Al5Cd2(100) (space group I4/mmm), 4.4 Å film by GGA-PBEsol → WF 4.30 eV
CsK3 (space group P4/mmm), (110) surface, 11.3 Å film by GGA-PBEsol → WF 2.29 eV
anti-NiAs-type niobium nitride(10-10), 7.5 Å film by WC → WF 3.92 eV [measured: NbN (phase not stated): work function 3.92 eV]
beta-brass (CuZn) (space group Pm-3m), (110) surface, 8.2 Å film by GGA-PBEsol → WF 4.73 eV
ordered CoGe0.5Si0.5(100) (space group P21), 4.5 Å film by GGA-PBEsol → WF 4.62 eV
YNi2B2C (space group I4/mmm), (100) surface, 5.3 Å film by GGA-PBE → WF 4.05 eV
Co4Fe(110) (space group I4/mmm), 3.5 Å film by GGA-PBEsol → WF 4.72 eV
GeNiPtSi(110) (space group P4mm), 4.7 Å film by GGA-PBEsol → WF 4.93 eV